With r²SCAN+SOC, we obtain for In₃Pt₂Sr(110) surface [Cmcm] (6.7 Å thick) a work function of 2.31 eV. With DFT (PBEsol), we obtain for Cu₅Pt₄(100) surface [I4/mmm] (7.9 Å thick) a work function of 4.96 eV. Calculations on AuPt₃(110) surface [Pmmm] (6.9 Å thick) with DFT (PBEsol) yield a work function of 5.78 eV. With DFT (PBEsol), we obtain for InAuSr(100) surface [Pnma] (3.8 Å thick) a work function of 3.37 eV. With HSE06 hybrid DFT, we obtain for Al₂CuNi₂(11-20) surface [P3m1] (7.9 Å thick) a work function of 4.54 eV. With r2SCAN meta-GGA, we obtain for Al₈Cu₃Ag₂(110) surface [Cmmm] (13.7 Å thick) a work function of 4.34 eV. Calculations on Zn₈PdCa₃(100) surface [C2/m] (8.7 Å thick) with r²SCAN+D3(BJ)-ATM yield a work function of 3.47 eV. Calculations on SnNi₅As₂(001) surface [Immm] (16.7 Å thick) with WC yield a work function of 4.88 eV. With BLYP, we obtain for In₂PdRhLa(100) surface [P4/nmm] (9.1 Å thick) a work function of 3.46 eV. With rVV10, we obtain for L12 NiFe₃(111) surface [Pm-3m] (8.0 Å thick) a work function of 5.26 eV. Calculations on the (101) surface of Ti5MoRu4 [P4/mmm] (12.0 Å film) with DFT (PBEsol) yield a work function of 3.80 eV. With r2SCAN meta-GGA, we obtain for the (001) surface of K2IrBr6 [C2/m] (17.8 Å film) a work function of 5.93 eV. With HSE06 hybrid DFT, we obtain for GaTi₃C(110) surface [C2/m] (11.8 Å thick) a work function of 2.98 eV. With DFT (PBEsol), we obtain for the (11-20) surface of YSiO [R-3m] (9.4 Å film) a work function of 3.49 eV. With HSE06 hybrid DFT, we obtain for a (10-10) film of SrPtZn (about 12 Å thick (on the ordered crystal's own axes)) a work function of 2.33 eV. Calculations on CrSc₂C₂(001) surface [C2/m] (5.5 Å thick) with HSE06 hybrid DFT yield a work function of 3.02 eV.